Calculated properties

* La2Sc2Ge2N in I4/mmm: r2SCAN ΔHf -1.34 eV atom⁻¹
* intermetallic ScNbGa in P4/nmm: OFR2 ΔHf -0.47 eV atom⁻¹